Simulation summary

[r2SCAN + harmonic transition-state theory] TaB2 (P6/mmm), H migration by the interstitial mechanism, no tunneling, in the slowest direction, along [001] (remark: not checked against measurements; the real crystal is probably full of vacancies, unlike this ideal one; most of the impurity would be trapped at vacancies, so a measured diffusivity would be lower): log₁₀ D (D in m²/s) at 100 °C = -21.7, log₁₀ D (D in m²/s) at 400 °C = -14.5, log₁₀ D (D in m²/s) at 800 °C = -11.3, diffusion activation energy Q (from the slope of the Arrhenius plot at 400 °C) = 1.18 eV, log₁₀[D₀/(m² s⁻¹)] at 400 °C = -5.7
[r2SCAN molecular dynamics] HfO₂, primary knock-on oxygen atom, monoclinic baddeleyite, a < b < c, β = 99°, PKA coordinated by 4 Hf, 192-atom supercell at 0 K, recoil direction about 3° from [001] and 50° from the direction to a bonded neighbor, impact parameter 0.2 Å to the O atom 2.6 Å ahead, single trajectory at a PKA energy of 20.6 eV (remark: may be off, as a trajectory didn't conserve energy well): PKA displacement at t = 314.03 fs = 2.46 angstrom, PKA displacement at t = 467.78 fs = 2.65 angstrom, PKA displacement at t = 704.02 fs = 2.34 angstrom
[DD-RSH-CAM] periclase (MgO), Sc(Mg) center (remark: less sure for a partly filled d or f shell; the host's gap may be too wide; this method missed its lab check): (+/0) thermodynamic transition level above the valence band edge = 7.72 eV, (+/0) thermodynamic transition level below the conduction band edge = 0.81 eV
[ωB97X-D3(BJ)] gaseous MoBr(CO)⁺, quintet, cation of: bromo(carbonyl)molybdenum: Mo–Br distance = 2.348 angstrom, Mo–C distance = 2.134 angstrom, Br–Mo–C angle = 95 deg
[RPBE//r2SCAN+rVV10] In-substituted GaN(0001) (one In at the closest equivalent top-layer position with no bond to the reaction site, surface otherwise H-covered), reaction CH3* + H* → CH4(g) (recombinative desorption) at two neighbouring top atoms (Ga-CH3 and Ga-H), 3/4 ML H, 1.05 nm² supercell (remark: not checked against measurements): energy of reaction to the separated products = 1.41 eV, energy change of reaction up to the adsorbed products = 1.67 eV, energy required to desorb the gaseous product = -0.26 eV
[RPBE//rev-vdW-DF2] splitting of adsorbed SiN into nitrogen and silicon adatoms on the CoSi(100) face with a mixed cobalt and silicon termination (remark: the saddle has no imaginary mode on a rigid slab): E_a from the adsorbed reactant = 1.03 eV
[rev-vdW-DF2] Br/C54-TiSi₂(111) (Si-terminated, 17.6 preadsorbed Si/nm²), slab area 1.36 × 10⁻¹⁴ cm² per cell (remark: the surface itself rearranges; the layer rearranges into a lower form than its reference; the layer has a lower arrangement that the search missed; the search may have missed a lower arrangement of the layer): minimum bond length from adsorbed-species bromine to surface silicon = 2.27 angstrom
[r2SCAN+rVV10] clean TiN (100) facet, reaction [C6H5N]H* + Mo(NMe2)4 → [C6H5N]Mo(NMe2)3* + HNMe2 (Mo(NMe2)4 = tetrakis(dimethylamido)molybdenum) at a full inhibitor layer of aniline (bound by aniline → C6H6N* + ½ H2; 4.5 per nm²), less one molecule per cell,, 1.78 nm² of surface per supercell: Bader charge of the reacting H atom at the transition state = 0.46 e, Bader charge of the reacting Mo atom at the transition state = 2.07 e
[HSE06-D3(BJ)//r2SCAN+rVV10] clean (110) surface of InP, reaction Si (adatom) + In (top layer) → Si (top layer) + In (adatom) (an adatom's exchange into the top layer), slab model with a 1.47 nm² lateral cell (remark: not checked against measurements): forward activation energy = 0.52 eV, reverse reaction barrier = 1.75 eV
[r2SCAN+rVV10] 5-layer stack of MoS2 in AbA BcB CbC BcB AbA stacking, stacking listed bottom to top, anions in uppercase (remark: not checked against measurements): interlayer E_bind (per interface) = 22.24 meV Å⁻², electrostatic potential difference (vacuum above minus vacuum below) = 0.0 mV, out-of-plane 2D polarisation (positive upwards) = 0.000 pC/m
[r2SCAN on r2SCAN+rVV10 geometries] dried amorphous SiO₂ substrate with exposed, strained silicon sites and 1.4 × 10¹⁴ free OH groups per cm², surface O atom (bonded to Si, and to Hf of the adsorbate; 0.2 Å below the adsorbate-free surface's top heavy atom) beside reacted HfI4 (inserted into a surface Si-O bond), at a coverage of 0.69/nm² (remark: one small patch, and a learned potential made the glass; the surface is metastable, as it has a lower form; other products may be lower): atoms-in-molecules (AIM) charge on O in the ground state = -1.42 e, Bader charge on core-ionised O, counting the hole's positive charge = -0.85 e
[rev-vdW-DF2] atomic oxygen adsorbed on the Al–Co-terminated (110) surface of CoAl, weakest-bound O at 10.3 atoms/nm² (7/cell), most stable site, others still adsorbed (remark: magnetic, but relaxed without spin): wavenumber ν̃ of the lowest of three localised oxygen vibrations in a static lattice = 268 cm-1, middle of the three vibrational frequencies of O (host atoms fixed) = 488 cm-1, O local vibrational mode (LVM) frequency, highest of three, host frozen = 597 cm-1
[r2SCAN-D4/SMD//B3LYP-D4] aqueous cleavage of the Si-P bond of SiH2(OH)-PH2 (a cluster model of phosphorus-doped silicon) by HF, with 3 extra explicit water molecules and 1 M etchant, via an associative route (remark: this method missed its lab check): overall free-energy barrier ΔG‡ (25 °C, largest climb from the reactants or any earlier minimum) = 47.0 kJ mol⁻¹, log10 of the Eyring rate constant per bond (s⁻¹) at 25 °C and 1 M etchant = 4.6
[rev-vdW-DF2] dissociation of adsorbed CH₂CH into adsorbed CH₂C and an adsorbed H atom on Al-terminated γ-TiAl(110) (remark: not checked against measurements): reaction energy relative to isolated adsorbed species, without coadsorbate interactions = -0.44 eV
[LAK on r2SCAN geometries] amorphous InGaZnO4 of low density (5.24 g/cm³), In atom (bonded to 5 O; to 6 O without the defect; 2.34 Å from the defect) at an O vacancy (charge 0; the missing O was bonded to 2 In and 2 Zn; nearest metals In at 1.5 Å, Zn at 2.3 Å, In at 2.3 Å, Zn at 3.3 Å and Ga at 3.4 Å) (remark: such values missed their lab check, which had only other elements; a learned potential made the glass): nuclear quadrupole interaction constant C_Q(¹¹⁵In) = -127 MHz
[ωB97M-V/SMD//B3LYP-D4] Int2 (Zr(OH)₃-OZr(OH)₃ + H₂SO₄, Zr–O cleavage, ZrO₂ cluster model, aq.), 3 further explicit waters, etchant at 1 mol/L, its parts already together, a path on which the metal first binds the new group; at this point: with the bond whole and a new group other than water on the metal: Wiberg bond index of the Zr–O bond to the leaving group = 0.18, q_IAO(central Zr) = 1.73 e, charge of the departing O atom in the intrinsic atomic orbital basis = -0.68 e
[B2GP-PLYP-D3(BJ)//ωB97X-D3(BJ)] gaseous RhBr(CO)3, name: bromotricarbonylrhodium (remark: not checked against measurements): ionisation energy (vertical) = 9.35 eV, adiabatic ionization potential = 9.25 eV, VEA = 1.08 eV, electron affinity E(optimized neutral) − E(optimized anion) = 1.78 eV, anion vertical detachment energy = 2.67 eV
[r2SCAN] amorphous In-Ga-Zn oxide (In:Ga:Zn = 3:1:2), O atom (bonded to 2 In and 1 Zn; 3.40 Å from the defect) at interstitial H (charge +1; as a hydroxyl; nearest metals Zn at 2.3 Å, Ga at 2.4 Å, Zn at 2.7 Å, In at 2.8 Å and Ga at 2.9 Å) (remark: such values missed their lab check; a learned potential made the glass): ¹⁷O quadrupole coupling constant (C_Q) = 5.15 MHz, η_Q = 0.54
[RPBE//rev-vdW-DF2] fragmentation of adsorbed Al(C₂H₅)₂Cl into Al(C₂H₅)Cl and C₂H₅ adspecies on Al-terminated RuAl(100) (remark: this method puts whole depositions too far uphill): reaction energy relative to isolated adsorbed species, without coadsorbate interactions = 0.11 eV
[r2SCAN-D4/SMD//B3LYP-D4] cleavage of the Ti–O bond by aqueous HF₂⁻ in the Ti(OH)₃-OTi(OH)₃ cluster model of TiO₂, 3 additional explicit water molecules, 1 M etchant, pathway in which the metal first binds the incoming group (remark: this method missed its lab check; the change with temperature is unreliable; the metal has fewer neighbors than in many solids, so may react far more easily than its film; the metal may hold too few waters; ωB97M-V's barriers on metals are below measured ones; forms with a further bridge, which can be much lower, were left out): log10 of the Eyring rate constant per bond (s⁻¹) at 80 °C and 1 M etchant = 6.8
[PBE0-D3(BJ)//ωB97X-D3(BJ)] gaseous c-C4F6, name: hexafluorocyclobutene (remark: this method's mean absolute error is over its lab check's limit): electron affinity E(optimized neutral) − E(optimized anion) = 0.63 eV
[harmonic transition-state theory on rev-vdW-DF2] *CH₃CH(CH₃)NC(CH₃)N → *CH₃C(CH₃)NC(CH₃)N + *H on the Al/Ni-terminated NiAl(110) facet (remark: this method missed its lab check on barriers): log10 k_fwd (s⁻¹) at 200 °C = 3.4, log10 k_fwd (s⁻¹) at 300 °C = 5.0, log10 k_fwd (s⁻¹) at 400 °C = 6.1, log10 of the site-normalized backward rate constant in s⁻¹ at unit coverages, 300 °C = 9.5
[PBEsol + a Boltzmann size-effect model] Ta₂Be (I4/mcm), single-crystalline, specularity parameter p = 0, average over crystal orientations (remark: not checked against measurements; its bulk resistivity comes from a calculation that missed its lab check): resistivity at 295 K for a film thickness of 5 nm = 49.4 uOhm cm, resistivity at 295 K for a film thickness of 10 nm = 42.9 uOhm cm, resistivity at 295 K for a film thickness of 20 nm = 39.8 uOhm cm, resistivity at 295 K for a film thickness of 50 nm = 38.0 uOhm cm
[r2SCAN] a-In-Ga-Zn-O (In:Ga:Zn = 1:3:6) containing an H_i defect, +1 charge state, OH with O bonded to Zn×2 (1.98/2.15 Å) and In (2.33 Å), d(H···O) = 1.85 Å to the next O (remark: a learned potential made the glass; this method's wavenumbers just missed their lab check): ω(O-H), harmonic stretch = 3373 cm-1, R_O-H = 0.983 angstrom, Bader charge of the hydrogen atom = 0.60 e